Simulation summary

Compound	Symmetry	Functional	ΔH_f [eV atom⁻¹]
Lu3NbO7	Cmcm	MACE-MPA-0 (machine-learned potential)	-3.5